Mn3AsCl2Br (Pm, #6), -1% biaxial strain in the (010) plane | LDA | DOS within ~0.2 eV of E_F 0.742 states/eV per atom | spin polarization near the Fermi level -88.95 % | largest atomic spin magnetic moment 4.460 μB
SrNiZnSi (R3m, #160) | PBEsol | DOS within ~0.2 eV of E_F 0.551 states/eV per atom | mean Fermi speed 4.777 10⁵ m/s
Ti3MnPd4 (P4/mmm), -2.4% biaxial strain in the (001) plane, other dimensions held | SG4 | DOS within ~0.2 eV of E_F 0.603 states/eV per atom | E_strain 22.35 meV atom⁻¹ | mean in-plane normal stress in the tension-positive convention -10.78 GPa
K2CrCl2Br2 (I4/mmm, #139) | r2SCAN+SOC | DOS within ~0.2 eV of E_F 0.148 states/eV per atom | largest atomic spin magnetic moment 3.809 μB | max. abs. orbital moment on a single atom 0.017 μB
PdCo2Sn4 (C2/m), +0.8% biaxial strain in the (100) plane | PBEsol | DOS within ~0.2 eV of E_F 0.664 states/eV per atom | E_strain 1.524 meV atom⁻¹ | mean in-plane normal stress in the tension-positive convention 1.560 GPa
NiZn7 (Fm-3m, #225), -3.6% biaxial strain in the (111) plane, other dimensions held | r2SCAN | DOS within ~0.2 eV of E_F 0.229 states/eV per atom | E_strain 34.78 meV atom⁻¹ | mean in-plane normal stress in the tension-positive convention -12.47 GPa
K2TiN2 (P-3m1, #164), +2.4% biaxial strain in the (0001) plane, other dimensions held | rev-vdW-DF2 | DOS within ~0.2 eV of E_F 0.484 states/eV per atom | E_strain 11.38 meV atom⁻¹ | mean in-plane normal stress in the tension-positive convention 3.892 GPa
Hf2RhCu3Al2 (P3m1, #156) | optPBE-vdW | DOS within ~0.2 eV of E_F 0.515 states/eV per atom